compound  symmetry  method  mean atomic volume [Å³ per atom]
monoclinic BBiNi  #15  r2SCAN+rVV10  16.0
La2FeRhTe6  P2/c  r2SCAN+rVV10  28.3